Simulation summary

r2SCAN with a full core hole predicts that an O atom (neighbours Zn at 1.85 Å (which has 4 O), Ga at 1.85 Å (4 O), Ga at 1.88 Å (4 O)) in amorphous In-Ga-Zn-O (In:Ga:Zn = 1:3:2) (defect-free, melt-quenched sample 4, broadened by 1 eV, energy scale aligned to the experimental peak of ZnO) (remark: such values missed their lab check; a learned potential made the glass) has a rising-edge energy at 0.25 Mb in the O K-edge absorption spectrum of 532.91 eV, an O K-edge XAS intensity-weighted average energy (IWAE, 528–548 eV) of 538.92 eV, an O K-edge NEXAFS peak position (1st of 2) of 534.9 eV and a position of the 2nd of 2 oxygen K-edge absorption peaks of 547.3 eV.
DFT-r2SCAN predicts that the O_{C}-V_{Si} associate in 4H-SiC in P6_3mc, hexagonal (charge-state-specific ground-state geometry) (remark: not checked against measurements) has a min eig(Pij), elastic dipole tensor, q = -1, EF − E_VBM = 0 (positive for expansion) of -5.8 eV, an intermediate principal value of the force dipole tensor (elastic dipole, positive for dilation of the crystal) in the -1 charge state, EF at the valence band top of 1.2 eV and a largest principal value of the elastic dipole tensor in charge state -1 with the Fermi level at the VBM (positive for lattice expansion) of 4.0 eV.
ωB97M-V//r2SCAN+rVV10 gives the reaction SiMe3(NHSiMe3) → SiMe3* + NHSiMe3* (SiMe3(NHSiMe3) = hexamethyldisilazane) on amorphous HfO2 film surface with an areal OH density of 6.7/nm² (surface cell area 1.19 nm²) (remark: r2SCAN+rVV10 missed its lab check on barriers; one patch of a glass that a learned potential made) an activation barrier from the adsorbed state of 1.11 eV and an apparent barrier (transition state vs. separated reactants) of -0.03 eV.
ωB97M-V//PBE0-D3(BJ) predicts that gaseous CoCp(CO)(PH3) has a multiplicity (2S + 1) of the ground state of 1.
ωB97M-V/SMD//B3LYP-D4 gives TS2 (aqueous Si–O cleavage by H2F3⁻, Si(OH)F2-OSiH3 cluster model of SiO2) (3 further explicit waters, etchant at 1 mol/L, associative path; at this point: H transfer) a Si-O WBO (bond to leaving group) of 0.67, an IAO charge on the central Si atom of 2.01 e and a partial charge on the leaving oxygen from intrinsic atomic orbital analysis of -1.02 e.
r2SCAN+rVV10//rev-vdW-DF2 gives RhCl(CO)2* dissociation into RhCl(CO)* and CO* on Cl-precovered Rh(111) (6.0 Cl/nm²) (supercell area of 1.01 nm²) (remark: the same calculation in rev-vdW-DF2 missed its lab check on clean surfaces' barriers; the slab's lower magnetic state isn't used) a ΔΔE_TS (covered − clean, each vs. gas phase) of 1.72 eV.
ωB97M-V//ωB97X-D3(BJ) gives the gas-phase dissociation Ru(allyl)2(CO)⁺ → Ru(allyl)2⁺ + CO (remark: not checked against measurements; far from the other functionals) a dissociation energy (T = 0 K) of 1.41 eV.
rev-vdW-DF2 gives C2H2(ads) → 2 CH(ads) on NiSi2(111) with Si termination (remark: a much lower path may exist) a breaking C–C bond length in the transition state of 2.46 Å, a transition-state imaginary-mode wavenumber with immobile slab atoms, sign dropped of 195 cm⁻¹, a net Bader charge of the adsorbate at the transition state of -2.39 e and a zero-point energy contribution to the forward activation barrier of -0.12 eV.
HSE06-D3(BJ)//r2SCAN+rVV10 gives the reaction Cl* + H* → HCl(g) (recombinative desorption) at neighbouring atoms of two dimers in one row (Ge-Cl and Ge-H) on otherwise bare Si0.5Ge0.5(001)-2×1 surface, biaxially strained by −2.0% to match the in-plane lattice of Si (2.36 nm² supercell) (remark: r2SCAN+rVV10 missed its lab check on barriers; one random arrangement of the alloy; the saddle may be that of another motion) a forward activation energy of 1.32 eV, a reverse activation barrier measured from the adsorbed final state of 0.12 eV and an overall activation energy, largest rise from any state to a later one, with desorption included of 1.67 eV.
HISS predicts that the W_{Hf} defect in HfZrO4 in Pc, monoclinic (net magnetization 1 μB (q = +1), 2 μB (q = 0)) (remark: the host also self-traps holes; such values missed their lab check) has an emission FWHM at 0 K for hole capture in charge state 0 of 0.57 eV.
r2SCAN-D4//ωB97X-D3(BJ) predicts that the gas-phase ion-pair formation e⁻ + CH2FCl → CHFCl⁺ + H⁻ + e⁻ (remark: not checked against measurements) has a thermodynamic threshold (T = 0 K) of 11.79 eV.
rev-vdW-DF2//r2SCAN+rVV10 predicts that F-substituted hydroxylated β-Ga2O3(010) (5.8 OH/nm² replaced, out of 5.8 terminal and 5.8 bridging OH/nm²) (1.37 nm² supercell) has a vacuum level shift relative to the unmodified surface, referenced to the electrostatic potential deep in the slab of 1.42 eV.
CCSD(T)//ωB97X-D3(BJ) predicts that the gas-phase electron–ZrOCl2 collision process yielding the ZrOCl⁺ fragment ion, a neutral Cl atom and 2 free electrons (remark: not checked against measurements) has a thermodynamic threshold (T = 0 K) of 12.23 eV.
transition-state theory on r2SCAN+rVV10 predicts that the reaction Ru(tmm)(CO)3 → Ru(tmm)(CO)2* + CO* (Ru(tmm)(CO)3 = tricarbonyl(trimethylenemethane)ruthenium) at a full inhibitor layer of N,N-dimethylaniline (bound by PhNMe2 → C8H10N* + ½ H2; 2.2 per nm²) on TiN(100) (clean surface) (in-plane cell area 1.78 nm², pressure of the gas 10 Pa) (remark: not checked against measurements; its electronic state is in doubt; with estimated vibrations) has an activation energy for reaction out of the adsorbed state from the Arrhenius equation at 250 °C of 1.90 eV, a log₁₀ of the Arrhenius prefactor for the surface reaction starting from the adsorbed state, in s⁻¹, at 250 °C of 11.3, a common logarithm of the forward reaction rate coefficient (per second, from the adsorbed state) at 250 °C of -7.0 and a log10 of the site-normalised forward rate (s⁻¹) at 250 °C, reverse step neglected of -15.7.
harmonic transition-state theory on rev-vdW-DF2 predicts that SiClI* ⟶ SiCl* + I* at the Si-terminated (011) facet of PtSi (lattice constants b < a < c) (remark: this method missed its lab check on barriers) has a decadic logarithm of the forward rate coefficient in s⁻¹ at 200 °C of 11.9, a decadic logarithm of the forward rate coefficient in s⁻¹ at 300 °C of 12.0, a decadic logarithm of the forward rate coefficient in s⁻¹ at 400 °C of 12.1 and a log10 kb (s⁻¹ per site, unit coverages) at 300 °C of 7.6.
r2SCAN + Boltzmann transport with a constant relaxation time predicts that Hf2GaSb3 in P-4m2 (r2SCAN structure) (remark: this method missed its lab check on Hall coefficients for a constant mean free path; the mean Hall coefficient's sign depends on the scattering that is assumed; so anisotropic that a polycrystal's value can lie far from the mean) has an initial slope dρ_H/dB of the ordinary Hall resistivity for B ∥ a at 295 K (negative if electron-like) of -4.48 ×10⁻¹⁰ m³/C, a normal Hall coefficient at 295 K in a weak magnetic field parallel to c (negative for n-type conduction) of -0.682 ×10⁻¹⁰ m³/C and a direction-averaged ordinary low-field Hall coefficient RH at 295 K (negative for electrons) of -3.21 ×10⁻¹⁰ m³/C.